| crystal | system | functional | remark | result |
|---|---|---|---|---|
| formation of 2 NH₂* from N₂H₄* on Ir(111) at a precoverage of 2.9 CH₂CHCH₂ nm⁻² | surface cell area 1.03 nm² | optB88-vdW//rev-vdW-DF2 | the same calculation in rev-vdW-DF2 missed its lab check on clean surfaces' barriers; the layer rearranges into a higher form than its reference, and a lower one may exist; any barrier to entering the layer is left out | transition-state level on the energy profile, with the gas-phase reactant as zero -0.84 eV |
| reaction Rh(acac)3* → Rh(CH₃C(O)CHC(CH₂)O)(acac)2* + H* on Rh(111) precovered with 3.2 C₂H₅ per nm² | 1.57 nm² cell, acac: acetylacetonate | optB88-vdW//rev-vdW-DF2 | the same calculation in rev-vdW-DF2 missed its lab check on clean surfaces' barriers; any barrier to entering the layer is left out | transition-state level on the energy profile, with the gas-phase reactant as zero -1.23 eV |
| the reaction Ru(chd)(CO)3* → Ru(CO)3* + chd* on Ru(10-15) precovered with 5.9 NH per nm² | 1.69 nm² cell, chd: 1,3-cyclohexadiene | RPBE//rev-vdW-DF2 | the layer rearranges into a higher form than its reference, and a lower one may exist; the search may have missed a lower arrangement of the layer; DFT didn't follow the whole path | transition-state level on the energy profile, with the gas-phase reactant as zero 1.59 eV |
| the reaction Mo(CH2CHCHCH2)3* → Mo(CH2CHCHCH2)2(CH2CHCHCH)* + H* on Mo(110) precovered with 1.7 CH2CHCHCH2 per nm² | 1.75 nm² cell | rev-vdW-DF2 | this method missed its lab check on clean surfaces' barriers; any barrier to entering the layer is left out | transition-state level on the energy profile, with the gas-phase reactant as zero -3.65 eV |
| bond scission in Al(CH₃)₃* to give Al(CH₃)₂* and CH₃* on Al-terminated RuAl(100) with a pre-existing F adlayer of 14.9 atoms per nm² | surface cell area 1.07 nm² | optB88-vdW//rev-vdW-DF2 | the same calculation in rev-vdW-DF2 missed its lab check on clean surfaces' barriers; the surface itself rearranges; any barrier to entering the layer is left out | transition-state level on the energy profile, with the gas-phase reactant as zero -0.47 eV |
| reaction MoF₅* → MoF₄* + F* on Si-terminated tetragonal MoSi₂(112) precovered with 6.5 CH₃ per nm² | surface cell area 1.24 nm² | r2SCAN+rVV10//rev-vdW-DF2 | the same calculation in rev-vdW-DF2 missed its lab check on clean surfaces' barriers; the layer has a lower arrangement that the search missed; the saddle has no imaginary mode on a rigid slab; the surface itself rearranges; the layer rearranges into a higher form than its reference, and a lower one may exist; may include a further rebuilding of the surface | transition-state level on the energy profile, with the gas-phase reactant as zero -0.80 eV; ETS(covered) − ETS(clean), both relative to the gas phase 2.34 eV |
| dissociation of SiI₂* into SiI* and I* on the Si-terminated NbSi₂(101̄2) surface precovered with 15.6 Si atoms/nm² | surface cell area 1.53 nm² | optB88-vdW//rev-vdW-DF2 | the same calculation in rev-vdW-DF2 missed its lab check on clean surfaces' barriers; the layer has a lower arrangement that the search missed; the surface itself rearranges; the layer is metastable | transition-state level on the energy profile, with the gas-phase reactant as zero -2.84 eV |
| the reaction SiH3CH3* → CH3* + SiH3* on Si-terminated PtSi(011) (axes b < a < c) precovered with 4.4 PF3 per nm² | 1.58 nm² cell | r2SCAN+rVV10//rev-vdW-DF2 | the same calculation in rev-vdW-DF2 missed its lab check on clean surfaces' barriers; counts from the reactant's rearranged layer; the search may have missed a lower arrangement of the layer | transition-state level on the energy profile, with the gas-phase reactant as zero 0.75 eV; ETS(covered) − ETS(clean), both relative to the gas phase -0.08 eV |
| the reaction AlH3(N(CH3)3)* → AlH2(N(CH3)3)* + H* on Al/Ni-terminated NiAl(110) precovered with 3.0 (EtCp) per nm² | 1.64 nm² cell | rev-vdW-DF2 | this method missed its lab check on clean surfaces' barriers; any barrier to entering the layer is left out | transition-state level on the energy profile, with the gas-phase reactant as zero -0.99 eV |
| the reaction TaCl5* → TaCl4* + Cl* on Si-terminated TaSi2(10-12) precovered with 11.8 Si per nm² | 1.53 nm² cell | RPBE//rev-vdW-DF2 | the top lies below the separated reactants or products | transition-state level on the energy profile, with the gas-phase reactant as zero -0.04 eV; ETS(covered) − ETS(clean), both relative to the gas phase -0.22 eV |
| Cl loss from MoOCl₄* to give MoOCl₃* and Cl* on the Si-terminated (110) facet of Mo₃Si already carrying 14.8 H adatoms per nm² | surface cell area 1.35 nm² | RPBE//rev-vdW-DF2 | the saddle has no imaginary mode on a rigid slab; the layer rearranges into a higher form than its reference, and a lower one may exist; any barrier to entering the layer is left out | transition-state level on the energy profile, with the gas-phase reactant as zero -0.96 eV |
| reaction Cu(hfac)(cod)* → Cu(cyclo[CH₂CH₂CHCHCH₂CHCHCH])(hfac)* + H* on Al-terminated θ-CuAl₂(001) precovered with 1.6 CH₃CH(CH₂)CH₃ per nm² | 1.83 nm² cell, cod: 1,5-cyclooctadiene, hfac: hexafluoroacetylacetonate | optB88-vdW//rev-vdW-DF2 | the same calculation in rev-vdW-DF2 missed its lab check on clean surfaces' barriers; the layer has a lower arrangement that the search missed | transition-state level on the energy profile, with the gas-phase reactant as zero -2.43 eV |
| dissociation of adsorbed SiCl₃N(C(CH₃)(NCH(CH₃)₂))(CH(CH₃)₂) into adsorbed iPr-amd and adsorbed SiCl₃ on the Ni/Si-terminated NiSi(010) surface (axes b < a < c) | iPr-amd: N,N'-diisopropylacetamidinate | RPBE//rev-vdW-DF2 | the path may rise further; may include a sideways shift of the top layer, which this method favours; only an estimate, as no saddle converged | transition-state level on the energy profile, with the gas-phase reactant as zero 2.22 eV |
| Si₂H₆* dissociation to SiH₃SiH₂* and H* on CH₃-precovered (10.3 nm⁻²), Si-terminated C54-TiSi₂(111) | surface cell area 1.36 nm² | r2SCAN+rVV10//rev-vdW-DF2 | the same calculation in rev-vdW-DF2 missed its lab check on clean surfaces' barriers; the layer has a lower arrangement that the search missed; the surface itself rearranges; counts from the reactant's rearranged layer; may include a further rebuilding of the surface; the barrier may be too low, as DFT didn't follow the whole path | transition-state level on the energy profile, with the gas-phase reactant as zero 2.21 eV |